Calculated properties

| Crystal | Functional | Remark | Log10 of an upper bound on the rate constant in cm³ molecule⁻¹ s⁻¹ (100 °C, high-pressure limit) | Log10 of an upper bound on the rate constant in cm³ molecule⁻¹ s⁻¹ (200 °C, high-pressure limit) | Log10 of an upper bound on the rate constant in cm³ molecule⁻¹ s⁻¹ (300 °C, high-pressure limit) | Log10 of an upper bound on the rate constant in cm³ molecule⁻¹ s⁻¹ (400 °C, high-pressure limit) |
|---|---|---|---|---|---|---|
| the gas-phase protolysis NiCl2 + CH3CH(CH3)OH → Ni(CH3CH(CH3)O)Cl + HCl | collision-limit rate theory on r2SCAN-D4//ωB97X-D3(BJ) | the same calculation in ωB97M-V missed its lab check on rates; no saddle was found, and the real rate may be far lower | -15.2 | -14.0 | -13.2 | -12.6 |
| the gas-phase ligand exchange IrCl(CO)3 + Al(N(CH3)2)3 → Ir(N(CH3)2)(CO)3 + Al(N(CH3)2)2Cl | collision-limit rate theory on r2SCAN-D4//ωB97X-D3(BJ) | not checked against measurements; no saddle was found, and the real rate may be far lower; the pair may be trapped as a complex | -9.7 | -9.6 | -9.6 | -9.6 |
| the gas-phase protolysis ScBr3 + CH3CH2OH → Sc(CH3CH2O)Br2 + HBr | collision-limit rate theory on PBE0-D3(BJ)//ωB97X-D3(BJ) | the same calculation in ωB97M-V missed its lab check on rates; no saddle was found, and the real rate may be far lower; the pair may be trapped as a complex | -11.3 | -11.0 | -10.8 | -10.7 |
| reaction of Zr(NH2)F3 with NH3 to form Zr(NH2)2F2 and HF in the gas phase | collision-limit rate theory on r2SCAN-D4//ωB97X-D3(BJ) | the same calculation in ωB97M-V missed its lab check on rates; no saddle was found, and the real rate may be far lower | -26.1 | -22.5 | -20.1 | -18.4 |
| reaction of ScCl3 with CH3OH to form Sc(CH3O)Cl2 and HCl in the gas phase | collision-limit rate theory on PW6B95-D3(BJ)//ωB97X-D3(BJ) | the same calculation in ωB97M-V missed its lab check on rates; no saddle was found, and the real rate may be far lower; the pair may be trapped as a complex | -11.1 | -10.8 | -10.6 | -10.4 |
| gas-phase formation of TaH4Cl and BH2Cl from TaH3Cl2 and BH3 via ligand exchange | collision-limit rate theory on PBE0-D3(BJ)//ωB97X-D3(BJ) | not checked against measurements; no saddle was found, and the real rate may be far lower; the pair may be trapped as a complex | -23.5 | -20.2 | -18.1 | -16.6 |
| reaction of TaH(CH3)3Cl with H2 to form TaH2(CH3)3 and HCl in the gas phase | collision-limit rate theory on r2SCAN-D4//ωB97X-D3(BJ) | the same calculation in ωB97M-V missed its lab check on rates; no saddle was found, and the real rate may be far lower | -31.8 | -26.6 | -23.2 | -20.9 |
| gas-phase formation of GaH3 and AlH2(C2H5) from GaH2(C2H5) and AlH3 via ligand exchange | collision-limit rate theory on r2SCAN-D4//ωB97X-D3(BJ) | not checked against measurements; no saddle was found, and the real rate may be far lower; the pair may be trapped as a complex | -9.4 | -9.3 | -9.3 | -9.3 |
| the gas-phase ligand exchange AlF3 + In(CH3)3 → Al(CH3)F2 + In(CH3)2F | collision-limit rate theory on CCSD(T)//ωB97X-D3(BJ) | not checked against measurements; no saddle was found, and the real rate may be far lower; the pair may be trapped as a complex | -16.8 | -15.2 | -14.1 | -13.3 |
| ligand-exchange reaction PtCl2(CO)2 + Al(N(CH3)2)3 → Pt(N(CH3)2)Cl(CO)2 + Al(N(CH3)2)2Cl in the gas phase | collision-limit rate theory on ωB97M-V//ωB97X-D3(BJ) | not checked against measurements; no saddle was found, and the real rate may be far lower; one step's saddle wasn't found in DFT; the pair may be trapped as a complex | -9.8 | -9.7 | -9.7 | -9.6 |
| gas-phase formation of Al(C2H5)3 and Zn(C2H5)F from Al(C2H5)2F and Zn(C2H5)2 via ligand exchange | collision-limit rate theory on PW6B95-D3(BJ)//ωB97X-D3(BJ) | not checked against measurements; no saddle was found, and the real rate may be far lower | -22.3 | -19.7 | -18.0 | -16.8 |
| the gas-phase ligand exchange RuF5 + Al(CH3)2Cl → RuClF4 + Al(CH3)2F | collision theory for hard spheres 5 Å across | not checked against measurements; no saddle was found, and the real rate may be far lower; one step's saddle wasn't found in DFT; the pair may be trapped as a complex | -9.6 | -9.5 | -9.5 | -9.4 |
| reaction of HfH3I with H2 to form HfH4 and HI in the gas phase | collision-limit rate theory on PBE0-D3(BJ)//ωB97X-D3(BJ) | the same calculation in ωB97M-V missed its lab check on rates; no saddle was found, and the real rate may be far lower | -35.9 | -30.3 | -26.6 | -24.0 |